HSE06 run on Sr15Ti16SnO48 [Cm] finished: calculated band-gap energy (incl. SOC) = 2.66 eV, ρ_calc = 5.16 g cm⁻³, E_hull (compound itself excluded from the hull) = 11 meV/atom